Computed values

1. tetragonal RuTa$_{5}$W$_{4}$ [P4/mmm]: r²SCAN states at Fermi level with spin-orbit coupling 0.46 per eV per atom, cohesive energy with spin-orbit coupling 7.61 eV/atom